DFT results

La3Mn4Sn4 [Immm]
functional: DFT-r2SCAN
magnetic moment: 0.00 μB/atom

Mg2Ni3Ga [P6_3/mmc]
functional: DFT-r2SCAN
magnetic moment: 0.00 μB/atom

MnP-type ZrTe
functional: DFT-PBE
magnetic moment: 0.00 μB/atom

Na4MgFe2As4 [I-42m]
functional: r²SCAN+rVV10
magnetic moment: 0.00 μB/atom

AuP [I41/acd]
functional: DFT-r2SCAN
magnetic moment: 0.00 μB/atom

VFe2Co [Fm-3m]
functional: DFT-PBE
magnetic moment: 1.20 μB/atom

NaTiO(AsO4) [Cmme]
functional: DFT-r2SCAN
magnetic moment: 0.00 μB/atom

FeCrF6 [R-3]
functional: PBE0
magnetic moment: 0.25 μB/atom